* (10-10)-oriented GaN whose outermost Ga atoms each carry one NH2 and whose outermost N atoms each carry one H, O atom (bonded to N of the surface) of reacted O3 (split into H2NO (with NH2 from the slab, with no bond to the surface) and O2 (on Ga)), θ = 1.01 nm⁻²: r2SCAN on r2SCAN+rVV10 geometries (remark: other products may be lower) Bader effective charge of oxygen in the ground state -0.36 e
* monoclinic HfO2, pair made of Sc replacing Hf and an interstitial Cu atom, q = 0: r²SCAN O Bader charge (mean of 3 atoms, 1.8 Å from defect centre) -1.32 e, Q_O (Bader, single atom at r = 2.3 Å from the defect centre) -1.35 e, net Bader charge of one oxygen atom located 2.9 Å from the center of the defect, for the lower-valued of 2 kinds of site there -1.35 e, O Bader charge averaged over 2 atoms of the type with the higher signed value among 2 types 2.9 Å from the defect center -1.29 e, Q_O (Bader, single atom at r = 3.0 Å from the defect centre) -1.30 e, Q_Hf (Bader, single atom at r = 3.0 Å from the defect centre) 2.65 e
* monoclinic Ga2O3, pair made of N replacing O and S replacing O, defect charge +3, O site with CN = 3, host d(O–Ga) = 1.84–1.94 Å: r²SCAN Q_O (Bader, single atom at r = 3.3 Å from the defect centre) -1.30 e, Q_Ga (Bader, single atom at r = 3.4 Å from the defect centre) 1.98 e, Q_O (Bader, single atom at r = 3.4 Å from the defect centre) -1.28 e, Q_Ga (Bader, single atom at r = 3.5 Å from the defect centre) 1.94 e, Q_O (Bader, single atom at r = 3.6 Å from the defect centre) -1.29 e, Q_O (Bader, single atom at r = 3.8 Å from the defect centre) -1.30 e
* clean monoclinic ZrO2(-111) surface, surface O atom (bonded to 2 Zr, and to Zn of the adsorbate; 0.1 Å above the adsorbate-free surface's top heavy atom; one of 2 alike) beside the adsorbed product of the step ZnEt* → Zn* + Et* (earlier: ZnEt2 dissociates at its bond to Et), θ = 0.75 nm⁻²: r2SCAN on r2SCAN+rVV10 geometries (remark: the product may have lower forms) Bader effective charge of oxygen in the ground state -1.24 e, final-state Bader charge of O, including the core-hole charge -0.77 e, range of initial-state O 1s core-level shifts among like atoms (max − min) 0.34 eV